{"compound": "Be4Zn2Se5Te", "space_group": "P3m1", "system": "(0001) in-plane biaxial strain of +0.5%", "method": "r2SCAN meta-GGA", "average volume per atom [Å3/atom]": 20.1}
{"compound": "Ca5Au4Mg", "space_group": "P4/mmm", "system": "ε = +2.4% along [001], all other strain components zero", "method": "SevenNet-0 (machine-learned potential)", "strain-induced change in total energy [meV/atom]": 2.040, "uniaxial tensile stress (negative in compression) [GPa]": 1.068}